Crystal & Symmetry & Case & Method & Remark & Result \\
\hline
Au₄HfMg₃ & P4/mmm & (110) slab, slab thickness = 4.6 Å & r2SCAN & doubtful & density of states within about 0.2 eV of the Fermi level 0.670 states/eV per atom \\
AlAg₂Ti & P4/mmm & (110) slab, slab thickness = 6.3 Å & HSE06 & doubtful & density of states within about 0.2 eV of the Fermi level 0.366 states/eV per atom \\
La₂MgP₂ & P4/mbm & (100) slab, slab thickness = 11.5 Å & HSE12s & - & density of states within about 0.2 eV of the Fermi level 0.276 states/eV per atom \\
HfTiTe4 & P2/m & sheet, 3 layers & rVV10 & - & density of states within about 0.2 eV of the Fermi level 0.353 states/eV per atom \\
Sn₂Ta & P6₄22 & (0001) slab, slab thickness = 7.4 Å & HSE06 & - & density of states within about 0.2 eV of the Fermi level 0.846 states/eV per atom \\
Y3CuZn2 & P4/mmm & - & r2SCAN+SOC & - & density of states within about 0.2 eV of the Fermi level 0.756 states/eV per atom \\
Sn₅NiY₃ & P6̄2m & (101̄0) slab, slab thickness = 13.3 Å & PBEsol & - & density of states within about 0.2 eV of the Fermi level 0.549 states/eV per atom \\
Sn₂V & P6₄22 & - & PBEsol & - & density of states within about 0.2 eV of the Fermi level 0.737 states/eV per atom; spin polarisation near the Fermi level 28.07 %; largest spin moment on one atom 0.474 μB \\
Au₂SiTe₄ & I4̄2m & (101) slab, slab thickness = 15.6 Å & HISS & - & density of states within about 0.2 eV of the Fermi level 0.471 states/eV per atom \\
AlGa₂CuSr & I4̄m2 & (100) slab, slab thickness = 8.4 Å & MS-B86bl & - & density of states within about 0.2 eV of the Fermi level 0.500 states/eV per atom \\
HfZrVS6 & R3 & - & PBEsol & - & density of states within about 0.2 eV of the Fermi level 0.527 states/eV per atom; spin polarisation near the Fermi level 96.76 %; largest spin moment on one atom 1.292 μB \\
HfZrN2 & C2/m & (010) surface, 4.7 Å film & PBEsol & - & density of states within about 0.2 eV of the Fermi level 0.650 states/eV per atom \\